GaAs (F-43m), Au on Ga's site at the As core of the 30° Shockley partial, Burgers vector 1/6⟨112⟩, line along ⟨110⟩, glide plane (111), core structure: glide set, with its core atoms paired along the line, one defect per 16.0 Å of line; r2SCAN (remark: this method missed its lab check in Si; includes the potential of a charged line, which depends on the cell); binding energy to the dislocation (positive = attractive) at a Fermi level 0.1 eV above the VBM: 1.24 eV; binding energy to the dislocation (positive = attractive) at a Fermi level 0.65 eV above the VBM: 0.99 eV
AlN (P6_3mc), interstitial H at the threading edge (a-type) dislocation, Burgers vector 1/3⟨11-20⟩, line along [0001], glide plane (1-100), core structure: 4 ring, one defect per 10.0 Å of line; r2SCAN (remark: this method missed its lab check in Si; the clean core has a lower form, which was corrected for; the core shifts or is rebuilt, so it depends on the defects' spacing); defect–dislocation binding energy for q = +1, positive for attraction: 2.21 eV; defect–dislocation binding energy for q = 0, positive for attraction: 3.23 eV; defect–dislocation binding energy for q = -1, positive for attraction: 2.83 eV
InP (F-43m), In vacancy at the In core of the Lomer edge dislocation, Burgers vector 1/2⟨110⟩, line along ⟨110⟩, glide plane (001), core structure: 5/7 ring, one defect per 16.7 Å of line; r2SCAN (remark: this method missed its lab check in Si; may be much too strong, as the cell's other dislocations add to the shear; includes the potential of a charged line, which depends on the cell; the crystal between the cell's cores is strongly sheared; a neighbour fills the vacancy at the core or in the bulk); defect–dislocation binding energy for q = +1, positive for attraction: 2.34 eV
SiC (P6_3mc), Ta on Si's site at the Si core of the Frank partial of vacancy type, 4H polytype, b = 1/4[0001], u = ⟨11-20⟩, stacking-fault plane (0001), lowest-energy core model found, linear defect density 1 per 12.3 Å; HSE06 on r2SCAN geometries (remark: the same calculation in r2SCAN missed its lab check in Si); binding energy to the dislocation (positive = attractive) at a Fermi level 0.59 eV above the VBM: 1.25 eV; binding energy to the dislocation (positive = attractive) at a Fermi level 2.27 eV above the VBM: 1.80 eV
GaN (P6_3mc), Y on Ga's site at the threading edge (a-type) dislocation, Burgers vector 1/3⟨11-20⟩, line along [0001], glide plane (1-100), core structure: 5/7 ring, one defect per 10.4 Å of line; dielectric-dependent r2SCAN hybrid on r2SCAN geometries (remark: the same calculation in r2SCAN missed its lab check in Si); defect–dislocation binding energy for q = 0, positive for attraction: 1.94 eV
Si (Fd-3m), Ni on Si's site at the 90° Shockley partial, Burgers vector 1/6⟨112⟩, line along ⟨110⟩, glide plane (111), core structure: glide set, with the single-period reconstruction, one defect per 15.4 Å of line; r2SCAN (remark: this method missed its lab check; the clean core has a lower form, which was corrected for); Eb to the dislocation (Eb > 0 attractive), EF at midgap, q_core = 0, q_bulk = -1: 1.61 eV; defect–dislocation binding energy for q = 0, positive for attraction: 1.58 eV; defect–dislocation binding energy for q = -1, positive for attraction: 1.51 eV
Al (Fm-3m), V on Al's site at the 1/2⟨110⟩ 60° dislocation, Burgers vector 1/2⟨110⟩, line along ⟨110⟩, glide plane (111), one defect per 8.5 Å of line; PBEsol (remark: the same calculation in r2SCAN missed its lab check); binding energy to the dislocation (positive = attractive): 0.03 eV
W (Im-3m), Mn on W's site at the 1/2⟨111⟩ 71° mixed dislocation, 1/2⟨111⟩(110) slip system, dislocation line along ⟨111⟩, one defect every 8.2 Å along the dislocation; PBEsol (remark: the same calculation in r2SCAN missed its lab check); binding energy to the dislocation (positive = attractive): 1.33 eV
AlAs (F-43m), Zn on Al's site at the As core of the 30° Shockley partial, Burgers vector 1/6⟨112⟩, line along ⟨110⟩, glide plane (111), core structure: glide set, with its core atoms paired along the line, one defect per 16.1 Å of line; r2SCAN (remark: this method missed its lab check in Si; includes the potential of a charged line, which depends on the cell); binding energy to the dislocation (positive = attractive) at a Fermi level 0.69 eV above the VBM: 0.39 eV; binding energy to the dislocation (positive = attractive) at a Fermi level 1.05 eV above the VBM: 0.39 eV
GaSb (F-43m), Mg on Ga's site at the Sb core of the 90° Shockley partial, Burgers vector 1/6⟨112⟩, line along ⟨110⟩, glide plane (111), core structure: glide set, with the double-period reconstruction, one defect per 17.3 Å of line; r2SCAN (remark: this method missed its lab check in Si; includes the potential of a charged line, which depends on the cell); binding energy to the dislocation (positive = attractive) at a Fermi level 0.07 eV above the VBM: 0.62 eV; binding energy to the dislocation (positive = attractive) at a Fermi level 0.35 eV above the VBM: 0.62 eV
C (Fd-3m), N on C's site at the Lomer edge dislocation, Burgers vector 1/2⟨110⟩, line along ⟨110⟩, glide plane (001), core structure: 5/7 ring, one defect per 10.1 Å of line; HSE06 on r2SCAN geometries (remark: the same calculation in r2SCAN missed its lab check in Si; may be much too strong, as the cell's other dislocations add to the shear; the crystal between the cell's cores is strongly sheared); Eb to the dislocation (Eb > 0 attractive), EF at midgap, q_core = 0, q_bulk = +1: 1.89 eV; defect–dislocation binding energy for q = +1, positive for attraction: 0.93 eV; defect–dislocation binding energy for q = 0, positive for attraction: 2.68 eV; defect–dislocation binding energy for q = -1, positive for attraction: 3.81 eV
BAs (F-43m), In on B's site at the B core of the 90° Shockley partial, Burgers vector 1/6⟨112⟩, line along ⟨110⟩, glide plane (111), core structure: glide set, with the double-period reconstruction, one defect per 13.5 Å of line; dielectric-dependent r2SCAN hybrid on r2SCAN geometries (remark: the same calculation in r2SCAN missed its lab check in Si); defect–dislocation binding energy for q = 0, positive for attraction: 1.51 eV
CdTe (F-43m), Al on Cd's site at the Te core of the 30° Shockley partial, b = (1/6)⟨112⟩, line along ⟨110⟩, gliding on (111), most stable core structure found, 18.5 Å of dislocation line per defect; r2SCAN (remark: this method missed its lab check in Si; includes the potential of a charged line, which depends on the cell); binding energy to the dislocation (positive = attractive) at a Fermi level 0.51 eV above the VBM: 0.51 eV; binding energy to the dislocation (positive = attractive) at a Fermi level 1.12 eV above the VBM: 0.51 eV
Ag (Fm-3m), Mo on Ag's site at the 1/2⟨110⟩ edge dislocation, 1/2⟨110⟩(111) slip system, dislocation line along ⟨112⟩, one defect every 9.9 Å along the dislocation; r2SCAN on PBEsol geometries (remark: this method missed its lab check; only the best place tried, as it's hardly bound or is repelled); binding energy to the dislocation (positive = attractive): -0.06 eV
AlSb (F-43m), Te on Sb's site at the Al core of the 30° Shockley partial, Burgers vector 1/6⟨112⟩, line along ⟨110⟩, glide plane (111), core structure: glide set, with its core atoms paired along the line, one defect per 17.5 Å of line; r2SCAN (remark: this method missed its lab check in Si; includes the potential of a charged line, which depends on the cell); binding energy to the dislocation (positive = attractive) at a Fermi level 0.14 eV above the VBM: 0.34 eV; binding energy to the dislocation (positive = attractive) at a Fermi level 1 eV above the VBM: 0.34 eV
ZnO (P6_3mc), Zn vacancy at the threading mixed (a+c) dislocation, 1/3⟨11-23⟩(1-100) slip system, dislocation line along [0001], lowest-energy core configuration found, 1 defect per 10.4 Å of dislocation length; HSE06 on r2SCAN geometries (remark: the same calculation in r2SCAN missed its lab check in Si; may not be converged with the cell's size); binding energy to the dislocation (positive = attractive) at a Fermi level 0.14 eV above the VBM: 3.99 eV; binding energy to the dislocation (positive = attractive) at a Fermi level 2.45 eV above the VBM: 2.10 eV
ZnSe (F-43m), Se vacancy at the Zn core of the 30° Shockley partial, Burgers vector 1/6⟨112⟩, line along ⟨110⟩, glide plane (111), core structure: glide set, unreconstructed, one defect per 16.0 Å of line; r2SCAN (remark: this method missed its lab check in Si); binding energy to the dislocation (positive = attractive) at a Fermi level 0.57 eV above the VBM: -0.10 eV; binding energy to the dislocation (positive = attractive) at a Fermi level 1.56 eV above the VBM: 1.62 eV
AlP (F-43m), Zn on Al's site at the Al core of the 30° Shockley partial, Burgers vector 1/6⟨112⟩, line along ⟨110⟩, glide plane (111), core structure: glide set, with its core atoms paired along the line, one defect per 15.5 Å of line; r2SCAN (remark: this method missed its lab check in Si); defect–dislocation binding energy for q = 0, positive for attraction: 1.40 eV
Pt (Fm-3m), Rh on Pt's site at the 1/2⟨110⟩ 60° dislocation, 1/2⟨110⟩(111) slip system, dislocation line along ⟨110⟩, one defect every 8.3 Å along the dislocation; PBEsol (remark: the same calculation in r2SCAN missed its lab check in other metals; only the best place tried, as it's hardly bound or is repelled); binding energy to the dislocation (positive = attractive): 0.02 eV